compound	space group	system	method	remark	formation energy relative to that of N's most stable site (extreme Al-rich limit, where a native defect costs no energy) [eV]	formation energy relative to that of N's most stable site (extreme Sc-rich limit, where a native defect costs no energy) [eV]	formation energy relative to that of N's most stable site (chemical potentials midway between their two extremes) [eV]
Al3Sc (scandium trialuminide)	Pm-3m, cubic	interstitial N atom neighboring a vacancy on the Sc sublattice	GGA-PBEsol	not checked against measurements	0.00	2.39	1.12